{"formula": "CH2CCHCCH(a) → CHCCHCCH(a) + H(a) on the Ir(100) facet", "xc": "r²SCAN+rVV10//rev-vdW-DF2", "remark": "the same calculation in rev-vdW-DF2 missed its lab check", "forward activation barrier from the adsorbed reactant [eV]": 0.54, "transition-state energy relative to the gas-phase reactant [eV]": -5.88}